Simulation summary

When FeOsO4 (I4_1md) is calculated with r2SCAN+U, the number of electrons in occupied 3d states per Fe atom is 5.6, the centre of gravity of the occupied Fe 3d states with respect to the top of the valence band is -6.92 eV, the number of electrons in occupied 5d states per Os atom is 5.3, the centre of gravity of the occupied Os 5d states with respect to the top of the valence band is -4.87 eV, the number of electrons in occupied 2p states per O atom is 5.0 and the centre of gravity of the occupied O 2p states with respect to the top of the valence band is -4.72 eV.